DFT results

* layered hexagonal (held flat) GaN with Zn on 16.7% of the cation sites and Si on 16.7% of the cation sites, clamped to the wurtzite phase's (0001) plane at -2% biaxial strain, one quasi-random Ga32Zn8Si8N48 cell: DFT (r2SCAN) (remark: not checked against measurements) energy relative to the wurtzite film 624.3 meV per formula unit
* GaN in the flat-layer P6_3/mmc-type hexagonal structure (planarity imposed), with Mg on 16.7% and Ti on 16.7% of cation sites, clamped to the wurtzite phase's (0001) plane at 0% biaxial strain, one quasi-random Ga32Mg8Ti8N48 cell: DFT (LDA) (remark: not checked against measurements) energy relative to the wurtzite film 362.9 meV per formula unit
* GaN with 16.7% cation-site In doping in the layered-hexagonal (h-BN-type) phase, layers held planar, clamped to the wurtzite phase's (0001) plane at +1% biaxial strain, one quasi-random Ga40In8N48 cell: DFT-PBEsol (remark: not checked against measurements) energy relative to the wurtzite film 481.8 meV per formula unit
* GaN in the flat-layer P6_3/mmc-type hexagonal structure (planarity imposed), with Zn on 16.7% and Zr on 16.7% of cation sites, clamped to the wurtzite phase's (0001) plane at 0% biaxial strain, one quasi-random Ga32Zn8Zr8N48 cell: DFT (r2SCAN) (remark: not checked against measurements) energy relative to the wurtzite film 360.1 meV per formula unit